Calculated properties

r²SCAN gives Sc5Co2Ge [I4/mcm] a volume of 19.1 Å^3/atom.